Calculated properties

DFT (r2SCAN) gives tetragonal Mn8Al9Ge7 (#99) a bulk modulus B of 114 GPa. r2SCAN+rVV10 gives monoclinic Pd5As3 (#6) a volume per atom of 15.8 Å³/atom. DFT (r2SCAN) predicts that V2Pd2Pt (Immm) has a shear modulus G of 91 GPa and a Young's modulus of 235 GPa. DFT (PBEsol) predicts that rhombohedral La2Rh3Ge (#166) has a volume per atom of 18.4 Å³/atom. DFT (r2SCAN) gives tetragonal V2Sn (#139) a mass density of 7.03 g/cm³, a cohesive energy per atom of 4.22 eV/atom and a density of states at the Fermi energy of 0.349 per eV per atom. r2SCAN+rVV10 gives tetragonal Si3O4N2H2 (#122) a net spin moment of 0.00 μB/atom. hybrid DFT (HSE06) predicts that tetragonal Ba2CeTaO5N (#107) has a computed electronic band gap of 3.40 eV. r2SCAN+U gives triclinic Na2FeAlMo2O10 (#1) a mass density of 3.79 g/cm³ and an energy above the lowest-energy combination of other phases of 68 meV/atom.